DFT results

Ca4BiS2Br in I4/mmm
functional: MACE-MPA-0 (machine-learned potential)
volume: 27.7 Å³/atom

LiSrAs in P-6m2
functional: PET-OMat-S (machine-learned potential)
bulk modulus: 36 GPa

monoclinic Ba2Zn3 in C2/m
functional: optPBE-vdW
density of states within about 0.4 eV of the Fermi level: 0.772 states/eV per atom

NbCu3 in P4/nmm, on the lattice of NbAu3
functional: PBEsol
lowest optical phonon at the zone centre (negative if imaginary): 41.38 cm⁻¹